DFT results

compound & case & method & remark & shortest bond length O-Cu (to the surface) [Å] & longest bond length O-Cu (to the surface) [Å] & height above the adsorbate-free surface's top heavy atom [Å] \\
\hline
clean Cu(111) surface & O atom (bonded to 3 Cu of the surface) of reacted O3 (split into O2 (on Cu) and O (on Cu)), adsorbed at an areal density of 1.14/nm² & r2SCAN+rVV10 & other products may be lower & 1.86 & 1.87 & 1.1 \\